Simulation summary

r²SCAN run on KWO3 (space group Pm-3m) finished: formation energy = -2.33 eV per atom
r2SCAN+rVV10 run on NaSnP (space group No. 156) finished: formation energy = -0.39 eV per atom